{"compound": "clean Ru(0001) surface", "system": "reaction [C6H17N2Si]* + Ru(cymene)(chd) → [C6H17N2Si]Ru(cymene)* + chd (Ru(cymene)(chd) = (1,3-cyclohexadiene)(p-cymene)ruthenium) at a full inhibitor layer of bis(dimethylamino)dimethylsilane (bound by SiMe2(NMe2)2 → SiC6H17N2* + ½ H2; 1.9 per nm²), at a gas pressure of 10 Pa, in a 1.57 nm² simulation cell", "method": "transition-state theory on rev-vdW-DF2//r2SCAN+rVV10", "remark": "not checked against measurements; no saddle was found; the products lie above the transition state; with estimated vibrations", "log10 of the net turnover frequency in s⁻¹ at 150 °C, neglecting competing reactions": -31.5, "log10 of the net turnover frequency in s⁻¹ at 250 °C, neglecting competing reactions": -25.5, "log10 of the net turnover frequency in s⁻¹ at 350 °C, neglecting competing reactions": -21.4}
{"compound": "β-N4Si3", "system": "point defect Ti_i, charge +1, spin 3/2, about S6 symmetry, nucleus: Si with 4 N at 1.73 to 1.74 Å, 5.75 Å from the atom with the most spin, mean of 6 alike", "method": "r2SCAN on HSE06 geometries", "local spin population from Voronoi analysis [electrons]": 0.001}
{"compound": "cyclo[C(CH2CH3)(O)CHCHCHCH]* → CH3CH2C(O)CHCHCHCH* on Co(0001)", "method": "r2SCAN+rVV10//rev-vdW-DF2", "remark": "not checked against measurements", "surface reaction energy ΔE, each adsorbate in its own cell [eV]": 0.30}
{"compound": "non-crystalline Al2SiO5", "system": "reaction Al-O + HF → Al-F + H-O of one molecule with one Al-O bond, transition-state structure, one representative bond of initial length 1.75 Å between the attacked Al (bound to 4 O) and the departing O (bound to 3 Al, at 93° and 146° to the bond)", "method": "r2SCAN+rVV10", "remark": "a learned potential made the glass; other bonds change too; a higher saddle may lie on the way", "Bader atomic charge Q of the attacked aluminum centre [e]": 2.51, "net Bader charge on the departing O [e]": -1.58, "Bader charge on the F atom of the molecule [e]": -0.80, "atoms-in-molecules (AIM) net charge of the transferred hydrogen [e]": 0.66}
{"compound": "amorphous oxide with a metal composition of In:Ga:Zn = 10:1:1", "system": "O atom (bonded to 4 In at 2.10 to 2.29 Å), quenched sample no. 2, free of defects", "method": "r2SCAN with semicore states", "remark": "such values missed their lab check; a learned potential made the glass", "oxygen-17 quadrupolar coupling C_Q [MHz]": -2.00}
{"compound": "cubic Mo", "space_group": "#229", "system": "unsupported (110) film with a thickness of 0.67 nm, made, 3-atomic-layer slab, ordered Cl adsorption on the top side at a coverage of 7.1 × 10¹⁴ atoms/cm², conduction along [001] at 300 K", "method": "RPBE on rescaled r2SCAN geometries", "remark": "not checked against measurements; the adsorbed atoms are so close that they probably repel and overlap", "Sharvin conductance per width GSh/W at a Fermi-level offset of -0.2 eV [G₀/nm]": 9.75, "Sharvin conductance per width GSh/W at a Fermi-level offset of -0.1 eV [G₀/nm]": 9.65, "Sharvin conductance per width GSh/W at a Fermi-level offset of +0.1 eV [G₀/nm]": 8.84, "Sharvin conductance per width GSh/W at a Fermi-level offset of +0.2 eV [G₀/nm]": 8.95}
{"compound": "the gas-phase reaction Mo(PF3)3 → Mo(PF3)2 + PF3", "method": "PBE0-D3(BJ)", "remark": "this method missed its lab check; a ground state's spin is unsure", "reaction enthalpy for bond cleavage at 298 K [kJ/mol]": 264.3, "reaction entropy at 298 K and 1 bar [J/(mol K)]": 211}
{"compound": "NO on the Al-terminated (110) surface of Al3Ti", "method": "r2SCAN+rVV10//rev-vdW-DF2", "remark": "the same calculation in rev-vdW-DF2 missed its lab check on binding energies", "adsorption Gibbs free energy ΔG_ads(T, p) at T = 200 °C and p = 10 Pa, harmonic approximation [eV]": -1.75, "adsorption Gibbs free energy ΔG_ads(T, p) at T = 300 °C and p = 10 Pa, harmonic approximation [eV]": -1.49, "adsorption Gibbs free energy ΔG_ads(T, p) at T = 400 °C and p = 10 Pa, harmonic approximation [eV]": -1.23}
{"compound": "hydroxylated wurtzite ZnO(0001), with 5.6 bridging OH per nm²", "system": "surface O atom (bonded to H and 2 Zn; accepting an H bond from O; 0.2 Å above the adsorbate-free surface's top heavy atom) beside the adsorbed product of the step O-H* + GaMe3 → O-GaMe2* + CH4, coverage 0.92 per nm²", "method": "r2SCAN ΔSCF on r2SCAN+rVV10 geometries", "remark": "its lab check passed, but had no case like this; the slab has an unscreened polarization field; the product may have lower forms", "relaxation contribution to the O 1s chemical shift with respect to the substrate peak [eV]": 1.04}
{"compound": "Pca2_1 HfO2 (101) slab in vacuum (8 cation layers)", "system": "polar axis ∥ c, 3 O removed and 3 NH put in instead at each surface of a 36 Å² cell", "method": "PBEsol on r2SCAN+rVV10 geometries", "remark": "not checked against measurements; it may have no barrier to the lower form; sensitive to the arrangement of H; only metastable", "vacuum level offset ΔE_vac (positive polar face minus negative polar face) [eV]": -1.67}
{"compound": "second intermediate in the aqueous cleavage of the Hf-O bond of Hf(OH)3-OHf(OH)3 (a cluster model of HfO2) by HO2⁻ (keeping its O-O bond)", "system": "3 further explicit waters, etchant at 1 mol/L, a path on which the metal first binds the new group; at this point: with the bond whole and a new group other than water on the metal", "method": "ωB97M-V/SMD//B3LYP-D4", "Wiberg index of the scissile Hf–O bond to the leaving group": 0.41, "charge of the central Hf in Knizia's intrinsic atomic orbital scheme [e]": 1.69, "partial charge on the leaving oxygen from intrinsic atomic orbital analysis [e]": -0.82}
{"compound": "the gas-phase dissociative ionization e⁻ + Co(allyl)(CO)3 → Co(allyl)(CO)2 + CO⁺ + 2 e⁻", "method": "ωB97M-V//ωB97X-D3(BJ)", "remark": "not checked against measurements", "0 K thermochemical threshold energy [eV]": 15.08}
{"compound": "Os", "space_group": "P63/mmc", "system": "free-standing 3.02 nm thick (0001) film, 14 atomic layers, 300 K, current along [1-100]", "method": "PBEsol on rescaled r2SCAN geometries", "remark": "not checked against measurements", "Sharvin conductance per unit width [G₀/nm]": 47.6, "Sharvin conductance per unit area [×10¹⁵ S/m²]": 1.22, "Sharvin conductance per unit area relative to the bulk value": 1.08, "ratio of electrical conductivity to that of the bulk for a common constant relaxation time": 0.986}
{"compound": "wz-GaN with a cation-site B concentration of 8.33%", "system": "(0001)-oriented film at -2% biaxial strain, single Ga44B4N48 special quasirandom structure", "method": "r2SCAN+rVV10", "mean Z* of Ga normal to the c axis [e]": 2.60, "mean Z*∥(Ga), parallel to c [e]": 2.75, "mean Z* of B normal to the c axis [e]": 2.34, "mean Z*∥(B), parallel to c [e]": 2.49, "mean Z* of N normal to the c axis [e]": -2.57, "mean Z*∥(N), parallel to c [e]": -2.73}
{"compound": "reaction AlCl3(g) + Si2H6(g) → Al(SiH3)Cl2(g) + SiH3Cl(g)", "method": "ωB97M-V//ωB97X-D3(BJ)", "Eckart tunneling correction factor for the highest transition state at 100 °C": 1.1, "Eckart tunneling correction factor for the highest transition state at 200 °C": 1, "Eckart tunneling correction factor for the highest transition state at 300 °C": 1, "Eckart tunneling correction factor for the highest transition state at 400 °C": 1}
{"compound": "gaseous i-C3F7I", "system": "name: heptafluoro-2-iodopropane", "method": "ωB97M-V without VV10//ωB97X-D3(BJ)", "remark": "not checked against measurements", "mean electronic polarisability at zero frequency [Å3]": 11.3}
{"compound": "amorphous InGaZnO4 of low density (5.53 g/cm³)", "system": "O atom (bonded to 1 In and 2 Ga at 1.83 to 2.22 Å), defect-free, quenched sample 4", "method": "LAK on r2SCAN geometries", "remark": "such values missed their lab check; a learned potential made the glass", "oxygen-17 quadrupolar coupling C_Q [MHz]": 5.16}
{"compound": "AlN", "system": "point defect Ge_N, total magnetic moment 2 μB for q = +1 and 1 μB for q = 0", "method": "DFT-HSE06", "remark": "such values missed their lab check", "FWHM at 0 K of the luminescence from hole capture by a centre of charge 0 [eV]": 0.46}
{"compound": "gas-phase reaction BH2(OSiMe3) → BH + SiMe3(OH)", "method": "PBE0-D3(BJ)", "remark": "not checked against measurements", "enthalpy of reaction at 298 K [kJ/mol]": 509.6, "reaction entropy at 298 K and 1 bar [J/(mol K)]": 143}
{"compound": "polar orthorhombic (Pca21) Hf0.5Zr0.5O2 with Gd on 6.25% of the cation sites and compensating vacancies on 1.56% of the O sites", "system": "(001) film at -1% biaxial strain, one quasi-random Hf15Zr15Gd2O63 cell, single domain, axis 1 the long one and 3 along the polarization as counted from fluorite", "method": "r2SCAN+rVV10", "e33^clamped-ion [C/m²]": 0.62, "internal-relaxation part of the piezoelectric stress coefficient e33 [C/m²]": -1.89, "clamped-ion elastic stiffness C33 [GPa]": 437}
{"compound": "gas-phase dissociation Se(NH2)(OiPr)⁺ → Se(NH2) + OiPr⁺ (rearranged)", "method": "ωB97M-V//ωB97X-D3(BJ)", "remark": "not checked against measurements; the ion is at best metastable", "reaction energy for dissociation at 0 K [eV]": -0.12}
{"compound": "amorphous SiO2 with 4.1 OH per nm², carrying the product of O-H* + Ru(EtCp)(dmpd) → O-Ru(EtCp)* + Hdmpd", "system": "H2 adsorbed, at a gas pressure of 10 Pa, in a 1.45 nm² simulation cell", "method": "transition-state theory on rev-vdW-DF2//r2SCAN+rVV10", "remark": "not checked against measurements; one patch of a glass that a learned potential made; the precursor's own reaction is doubtful; the slab has a lower form", "common logarithm of the fraction of sites occupied by the intact molecule at equilibrium at 250 °C, disregarding reactions": -7.7}
{"compound": "Pt3I8", "space_group": "P41212", "method": "r2SCAN+rVV10//rev-vdW-DF2", "remark": "on a k-mesh that can miss the band edges", "computed Eg [eV]": 0.8}
{"compound": "Si vacancy with added 2 H near the interface of HfO2/SiO2 on Si0.75Ge0.25(001) strained to Si", "system": "interface 1 (upper (001) face of Si0.75Ge0.25 under SiO2), 3.1 Å into Si0.75Ge0.25", "method": "DFT-HSE06", "remark": "one site in one model; the defect moves or rebonds away from this site; an unsure charge correction; not checked against measurements", "binding energy (positive if bound) relative to 2 separate atoms of interstitial H 6.6 Å into the Si0.75Ge0.25 (Fermi level at the VBM of Si0.75Ge0.25) [eV]": 1.83, "binding energy (positive if bound) relative to 2 separate atoms of interstitial H 6.6 Å into the Si0.75Ge0.25 (Fermi level at mid-gap of Si0.75Ge0.25) [eV]": 0.92, "binding energy (positive if bound) relative to 2 separate atoms of interstitial H 6.6 Å into the Si0.75Ge0.25 (Fermi level at the CBM of Si0.75Ge0.25) [eV]": -1.46}